Ta2PdSe4S2 (C2/m)
functional: r2SCAN+rVV10
computed monolayer band gap: 0.00 eV

(01-2)-oriented As<sub>2</sub>F<sub>12</sub>Pd surface (P-1), terminated by a half layer of F, with a half layer of F, a half layer of PdAs<sub>2</sub>, a half layer of F, a half layer of F and 2 F beneath
functional: r2SCAN+rVV10
local magnetic moment of the topmost Pd atoms: 1.45 μB

(10-10)-oriented AlN surface, AlN-terminated, with AlN beneath, from the bulk band edges
functional: HSE06 hybrid DFT
valence band maximum below the vacuum level: 6.67 eV
lab value: AlN (P63mc): ionisation energy 9.5 eV (air-exposed epitaxial film, unchanged after sputter and anneal, synchrotron ARUPS)

SSr<sub>3</sub>Te<sub>2</sub> (I4/mmm), Li<sub>Sr</sub>, 2a site, fractional coordinates 0, 0, 0, growth limit where the defect forms most readily
functional: r2SCAN+rVV10 with HSE06 band edges
remark: further charges may be stable
formation energy (E<sub>F</sub> = E<sub>g</sub>/2): 0.22 eV

(001)-oriented CdO<sub>6</sub>Sr<sub>2</sub>W surface (P2<sub>1</sub>/c), terminated by a half layer of Sr, with O beneath, from the bulk band edges
functional: r2SCAN meta-GGA
valence band maximum below the vacuum level: 4.23 eV

Ta3P (P42/n), (001) surface, ending in TaP over 2 Ta
functional: r2SCAN meta-GGA
vacuum work function: 4.09 eV

HfZrO4 (Pc), Ta on Hf's site next to a vacancy of Hf, an ordered alloy
functional: HSE06 hybrid DFT
remark: Ta_Hf–v_Hf(-4) may not be converged
trap level E<sub>t</sub> − E<sub>v</sub> (−3/−4): 5.28 eV
trap depth E<sub>c</sub> − E<sub>t</sub> (−3/−4): 0.30 eV

(01-11)-oriented ordered Ge<sub>0.125</sub>Si<sub>0.875</sub>O<sub>2</sub> surface (P3<sub>1</sub>21), terminated by 4 O, with Ge<sub>2</sub>Si<sub>10</sub>O<sub>16</sub> beneath, from the bulk band edges
functional: r2SCAN meta-GGA
electron affinity χ: 3.35 eV